DFT results

Crystal, Symmetry, Case, Functional, Calculated largest eigenvalue gap in the neighborhood of the Fermi level [eV], Calculated gap between the highest occupied and lowest unoccupied levels [eV]
Cd6SeTe5, #1, "neutral oxygen interstitial (O_{i}), supercell size: 24 atoms", HSE06 hybrid DFT, 1.520, 1.520